{"compound": "cubic Nb-Pd compound Nb3Pd", "space_group": "#223", "system": "(221) facet", "method": "DFT-r2SCAN", "work function [eV]": 3.9}
{"compound": "cubic copper iron oxide CuFe3O6", "space_group": "#206", "method": "r2SCAN+U, by a search for non-collinear orders", "net magnetic moment (non-collinear calculation) [μB per formula unit]": 0.00}
{"compound": "triclinic Fe2(S2)(SO4)2·22H2O", "space_group": "#2", "method": "HSE06+D3", "calculated smallest direct gap [eV]": 1.81, "theoretical density [g/cm^3]": 1.69}
{"compound": "hexagonal ZnSeF6", "space_group": "#186", "method": "r2SCAN+rVV10", "magnetic moment [μ_B/atom]": 0.0}